First-principles data

Task: estimate the DFT-r2SCAN result for Si on the Ta site at the (11-21) twin boundary in WC-type TaN (substituting on the most open Ta site, one solute atom per 0.66 nm²) (remark: not checked against measurements).
Answer: ΔE_seg from a substitutional site in bulk TaN (negative = attractive) -2.87 eV